Calculated properties

| crystal | symmetry | theory | volume per atom [Å³/atom] |
|---|---|---|---|
| CaIn<sub>2</sub>Te | P4/mmm | r2SCAN+rVV10 | 29.8 |